Computed values

r2SCAN predicts that Ti2Si [P-62m, no. 189] has an electron-phonon resistivity at 300 K of 28 micro-ohm cm.
PBEsol gives FePt2Sb [I4/mmm] a volume per atom of 16 Å^3/atom.
PET-OMat-S (machine-learned potential) predicts that CoAl2Cu [P4/mmm] has a maximum zone-centre phonon frequency ω_max of the modelled cell of 354.6 cm-1.
r2SCAN+D3(BJ)-ATM gives ordered ZnGePSb0.5As0.5 [P1, no. 1] (+1.6% biaxial strain in the (001) plane) an E_strained − E_unstrained of 3.987 meV atom⁻¹ and a mean in-plane stress σ∥ (positive = tensile) of 1.759 GPa.
PET-OMAD-S (machine-learned potential) predicts that ordered Hg0.25Zn0.75S0.5Se0.5 [Amm2, no. 38] has a volume per atom of 22 Å^3/atom.
HISS gives Cs4RbCuO2Te [P4/mmm, no. 123] (+2.25% shear strain between [110] and [001]) a lowest ω_opt(Γ) (< 0 if imaginary) of 31.35 cm-1.
r2SCAN gives Sc3FeO [Pm-3m, no. 221] a magnetic moment per atom of 0.2 μB per atom.
r2SCAN-L predicts that SnAu2InSb2 [P-4m2, no. 115] has an enthalpy of formation of 0.0 eV atom⁻¹.
HISS+SOC predicts that CuHg2GaTe2SeS [P1, no. 1] has a mh* (harmonic average over directions) of 0.191 m_e and an E_mix (ref. CuHg2GaTe3S and CuHg2GaSe3S, both Cm) of 3.202 meV atom⁻¹.
r2SCAN predicts that Hf3Au6Zn2Ga [Immm, no. 71] (on the lattice of Hf3Rh6Zn2Ga) has a DOS near EF (about ±0.4 eV) of 0.265 states/eV per atom.
HSE06 gives Pt3Cu2Ge [Cmmm, no. 65] a calculated bandgap of 0.0 eV.
PBEsol gives In2SbSe [P4/mmm, no. 123] (on the lattice of In2SbTe) a lowest ω_opt(Γ) (< 0 if imaginary) of -37.42 cm-1.
r2SCAN predicts that Hf2VCN2 [Cm] has a calculated bandgap of 0.0 eV.
LDA predicts that MgCd3Se2Te2 [Amm2] has a conduction-band effective mass of 0.08 m_e.
PBEsol predicts that ZrOsIrAl [F-43m, no. 216] (remark: doubtful) has a conduction-band effective mass of 0.34 m_e.
mBEEF predicts that Zn2OS [Pmmn, no. 59] has a volume per atom of 14 Å^3/atom.
r2SCAN gives Al2B [P-3m1, no. 164] an enthalpy of formation of 0.0 eV atom⁻¹.
r2SCAN predicts that ordered Sn0.75Ge0.25Se [Cm, no. 8] (at 0.5 GPa) has a volume per atom of 32 Å^3/atom.
r2SCAN gives CsHO [Cmc21, no. 36] (+3% biaxial strain in the (001) plane) (remark: without LO-TO splitting) a maximum zone-center phonon frequency (no LO-TO splitting) of 3649 cm-1.
PBEsol predicts that MgHg2O3 [P-3m1, no. 164] has a volume per atom of 13 Å^3/atom.
LDA predicts that MgSc2GeO6 [P-3m1, no. 164] (-0.8% biaxial strain in the (0001) plane) has an E_strained − E_unstrained of 0.933 meV atom⁻¹ and a mean in-plane stress σ∥ (positive = tensile) of -1.671 GPa.
MACE-MPA-0 (machine-learned potential) predicts that Ti2GaAl [Fm-3m] has an enthalpy of formation of -0.3 eV atom⁻¹.
PET-OMat-S (machine-learned potential) predicts that V4GaSiN2 [P-6m2, no. 187] has a bulk modulus B0 of 181 GPa.
HSE06+BSE predicts that ScClI2 [C2/m, no. 12] has a binding energy of the lowest Q = 0 exciton of 0.837 eV and an excitation energy of the lowest-lying bright excitonic state of 2.438 eV.
HSE06 predicts that ordered Ba3Mg0.5Zn0.5O4 [R32, no. 155] (remark: without LO-TO splitting) has a maximum zone-center phonon frequency (no LO-TO splitting) of 650 cm-1.
LDA predicts that ordered Ga0.5Al1.5NAs [P3m1, no. 156] has a volume per atom of 16 Å^3/atom.
PBEsol predicts that BaLa2Ag3 [P4/mmm, no. 123] (remark: without LO-TO splitting) has a maximum zone-center phonon frequency (no LO-TO splitting) of 104 cm-1.
r2SCAN gives Ta3RuN4 [P-6m2, no. 187] a volume per atom of 11 Å^3/atom.
LDA predicts that NbNi2 [Fd-3m, no. 227] has a volume per atom of 12 Å^3/atom.
r2SCAN predicts that SrAg2Y [Fm-3m, no. 225] (on the lattice of SrMg2Y) has an average nearest-neighbor distance of 3.456 Å and a mean distance between the silver site and the 8 closest atoms of 3.456 Å.
PET-MAD-S 1.6 (machine-learned potential) predicts that Ra2LuBiO6 [Fm-3m] has a lowest ω_opt(Γ) (< 0 if imaginary) of -79.36 cm-1.
HSE06 gives Ru2IrAg [Pmmm] (remark: doubtful: it includes the strain energy of another functional's geometry) an enthalpy of formation of 0.5 eV atom⁻¹.